First-principles data

Task: estimate the r²SCAN result for Fe5SiB2 (I4/mcm).
Answer: bulk modulus 205 GPa